Calculated properties

- FeCoAgPb in F$\bar{4}$3m, under an applied pressure of 12 GPa: DFT (PBE) lattice constant a 6.238 Å, density 11.76 g/cm³, mean distance to the nearest neighbour 2.701 Å, shortest distance from Ag to its first shell of neighbours 2.701 Å, longest distance from Ag to its first shell of neighbours 2.701 Å, change in volume -9.307 %
- GaSBr, freestanding sheet, cell parameters taken from CrSBr: PW91 hole mass (harmonic mean over directions) 0.427 m_e
- SbGaAs$_2$ in P3m1: PBE+D3(BJ) energy of formation 0.06 eV/atom
- Ti$_3$MoS$_2$Se$_6$ in P3m1: DFT-LDA (remark: doubtful: it includes the strain energy of another functional's geometry) energy of formation -1.00 eV/atom